Simulation summary

formula, system, theory, remark, "Zr 3d5/2 core-level binding energy (CLBE, from the surface's pre-adsorption vacuum level, aligned to one measured peak) [eV]"
pristine (1̄11) facet of m-ZrO₂, "surface Zr atom (bonded to 6 O, and to O of the adsorbate; 1.0 Å below the adsorbate-free surface's top heavy atom; one of 2 alike) beside intact adsorbed hexafluoroacetylacetone (enol), adsorbed at a surface density of 0.75 × 10¹⁴ per cm²", HSE06 ΔSCF on r²SCAN+rVV10 geometries, "its lab check passed, but had no case like this; its calibration, in a metal, may not carry over; at best metastable, as a reacted form is lower; less sure for a transition metal in a compound", 186.91